Formula; Symmetry; Theory; Result; experimental value
AlV3O9; C2/c; r2SCAN+rVV10; "ρ_calc 2.90 g/cc; signed distance to the hull of all other phases (positive above) 25 meV atom⁻¹; cohesive energy (E_coh) 6.06 eV/atom"; -
Sr3Ni2O5; Immm; r²SCAN; "ρ_calc 5.65 g/cc; cohesive energy (E_coh) 5.13 eV/atom"; -
B20 FeGe; P213; GGA-PBEsol; "ρ_calc 8.79 g/cc; signed distance to the hull of all other phases (positive above) 13 meV atom⁻¹; D(EF) 0.78 per eV per atom"; -
Bi2Te; #164; HSE06+D3; "ρ_calc 9.25 g/cc; signed distance to the hull of all other phases (positive above) 1 meV atom⁻¹"; -
NiCu2Zn; #123; r²SCAN; "ρ_calc 9.06 g/cc; signed distance to the hull of all other phases (positive above) 6 meV atom⁻¹; cohesive energy (E_coh) 3.60 eV/atom; D(EF) 0.25 per eV per atom"; -
CsCl-type LaMg; -; r²SCAN; "ρ_calc 4.31 g/cc; signed distance to the hull of all other phases (positive above) -6 meV atom⁻¹; cohesive energy (E_coh) 2.95 eV/atom; D(EF) 1.06 per eV per atom"; -
Mo2InN; P63/mmc; r²SCAN; "ρ_calc 8.80 g/cc; signed distance to the hull of all other phases (positive above) 235 meV atom⁻¹; cohesive energy (E_coh) 4.67 eV/atom; D(EF) 0.58 per eV per atom"; -
Ca4PdO6; #167; r²SCAN; "ρ_calc 4.34 g/cc; signed distance to the hull of all other phases (positive above) -1 meV atom⁻¹; cohesive energy (E_coh) 5.21 eV/atom"; -
Ta4FeGa; #156; r²SCAN; "ρ_calc 14.39 g/cc; signed distance to the hull of all other phases (positive above) 150 meV atom⁻¹; cohesive energy (E_coh) 6.59 eV/atom; D(EF) 0.67 per eV per atom"; -
Hf2ZrO; #194; r²SCAN; "ρ_calc 10.98 g/cc; signed distance to the hull of all other phases (positive above) 188 meV atom⁻¹; cohesive energy (E_coh) 6.61 eV/atom; D(EF) 0.69 per eV per atom"; -
Sc2ZnN; #63; r²SCAN; "ρ_calc 4.66 g/cc; signed distance to the hull of all other phases (positive above) 56 meV atom⁻¹; D(EF) 0.44 per eV per atom"; -
FeRh3Al4; #123; r²SCAN; "ρ_calc 7.58 g/cc; signed distance to the hull of all other phases (positive above) 13 meV atom⁻¹; cohesive energy (E_coh) 5.34 eV/atom; D(EF) 0.15 per eV per atom"; -
Pr3SnTe2; #15; r2SCAN+rVV10; "ρ_calc 6.69 g/cc; signed distance to the hull of all other phases (positive above) -24 meV atom⁻¹; D(EF) 0.34 per eV per atom"; -
SmV2O6(IO3); #57; r²SCAN; "ρ_calc 4.84 g/cc; signed distance to the hull of all other phases (positive above) 6 meV atom⁻¹"; -
Ta3O8; Pmma; r²SCAN; "ρ_calc 7.54 g/cc; signed distance to the hull of all other phases (positive above) 91 meV atom⁻¹; cohesive energy (E_coh) 7.10 eV/atom; D(EF) 0.24 per eV per atom"; -
Th2OsBr2; R-3m; rev-vdW-DF2; "ρ_calc 8.99 g/cc; signed distance to the hull of all other phases (positive above) -37 meV atom⁻¹; D(EF) 0.24 per eV per atom"; -
Zn3BeS4; #160; r²SCAN; "ρ_calc 3.78 g/cc; signed distance to the hull of all other phases (positive above) 37 meV atom⁻¹; cohesive energy (E_coh) 3.51 eV/atom"; -
Sr3Pd2Zn2P4; #164; r²SCAN; "ρ_calc 5.16 g/cc; signed distance to the hull of all other phases (positive above) 1 meV atom⁻¹; cohesive energy (E_coh) 3.72 eV/atom; D(EF) 0.22 per eV per atom"; -
Sc5MgIn2; #38; r²SCAN; "ρ_calc 4.34 g/cc; signed distance to the hull of all other phases (positive above) 29 meV atom⁻¹; cohesive energy (E_coh) 3.67 eV/atom; D(EF) 0.75 per eV per atom"; -
MgO; F-43m; r²SCAN; "ρ_calc 2.83 g/cc; signed distance to the hull of all other phases (positive above) 153 meV atom⁻¹; cohesive energy (E_coh) 5.11 eV/atom"; "MgO (Fm-3m): cohesive energy = 1013 kJ/mol (sum over several changes of state); MgO (periclase, Fm-3m): density = 3.58 g/cm³ (298 K)"
aurous cyanide; #183; rev-vdW-DF2; "ρ_calc 7.27 g/cc; signed distance to the hull of all other phases (positive above) 393 meV atom⁻¹"; density = 7.12 g/cm³ (298 K)
Cs12K3Au4; #229; revTPSS; "ρ_calc 2.70 g/cc; D(EF) 1.35 per eV per atom"; -
Cs2GeSe3; #12; r2SCAN+rVV10; "ρ_calc 4.31 g/cc; signed distance to the hull of all other phases (positive above) -33 meV atom⁻¹; cohesive energy (E_coh) 3.36 eV/atom"; Cs2GeSe3 (monoclinic): density = 4.232 g/cm³ (single crystal, calculated from X-ray cell)
strontium dialuminate; #15; r2SCAN+rVV10; "ρ_calc 3.28 g/cc; signed distance to the hull of all other phases (positive above) 30 meV atom⁻¹; cohesive energy (E_coh) 6.42 eV/atom"; SrAl4O7 (β, orthorhombic, Cmme): density = 4.84 g/cm³ (single crystal, X-ray density, phase prepared at high pressure)
Hf2Ni3As3; #62; r²SCAN; "ρ_calc 10.41 g/cc; signed distance to the hull of all other phases (positive above) -5 meV atom⁻¹; cohesive energy (E_coh) 5.17 eV/atom; D(EF) 0.47 per eV per atom"; -
orthorhombic ZnSiN2; Pna21; r2SCAN+rVV10; "ρ_calc 4.94 g/cc; signed distance to the hull of all other phases (positive above) -212 meV atom⁻¹; cohesive energy (E_coh) 5.05 eV/atom"; -
TmGaO3; #185; r²SCAN; "ρ_calc 8.04 g/cc; signed distance to the hull of all other phases (positive above) 15 meV atom⁻¹"; -
Sc4TeS5; #12; r²SCAN; "ρ_calc 3.31 g/cc; signed distance to the hull of all other phases (positive above) 145 meV atom⁻¹; cohesive energy (E_coh) 5.24 eV/atom"; -
LiBa2Pd; #160; r2SCAN+rVV10; "ρ_calc 4.35 g/cc; signed distance to the hull of all other phases (positive above) 34 meV atom⁻¹; cohesive energy (E_coh) 2.91 eV/atom; D(EF) 0.97 per eV per atom"; -
Ni2MnGa; #139; r²SCAN; "ρ_calc 8.38 g/cc; signed distance to the hull of all other phases (positive above) -38 meV atom⁻¹; cohesive energy (E_coh) 4.23 eV/atom; D(EF) 0.35 per eV per atom"; Ni2MnGa (L2_1, Fm-3m): density = 8.14 g/cm³ (powder, X-ray density from cell with a = 5.823 A, X-ray diffraction)
Cd11In; Amm2; r²SCAN; "ρ_calc 8.34 g/cc; signed distance to the hull of all other phases (positive above) 13 meV atom⁻¹; cohesive energy (E_coh) 1.17 eV/atom; D(EF) 0.26 per eV per atom"; -
NbCuGe; #129; r²SCAN; "ρ_calc 8.61 g/cc; signed distance to the hull of all other phases (positive above) -7 meV atom⁻¹; cohesive energy (E_coh) 5.07 eV/atom; D(EF) 0.18 per eV per atom"; -